anti-ThCr2Si2-type BiLa2O2, Hf substituting for Bi, 20% Hf / SCAN+rVV10 / electronic density of states near the Fermi level (within about 0.4 eV): 0.192 states/eV per atom